Calculated properties

diamond (carbon), I on a lattice site (I_C) by DFT (r2SCAN) (remark: this charge state isn't settled) -> Bader charge of the I atom (defect charge +3) 1.74 e, Bader charge of the I atom (defect charge +2) 1.69 e, Bader charge of the I atom (defect charge +1) 1.66 e, Bader charge of the I atom (defect charge 0) 1.64 e, Bader charge of the I atom (defect charge -1) 1.63 e, Bader charge of the I atom (defect charge -2) 1.81 e
tetragonal Al2SbAs [P-4m2], I substitutional on As (I_As), ordered alloy by r2SCAN+rVV10 -> Bader charge of the I atom (defect charge +2) -0.81 e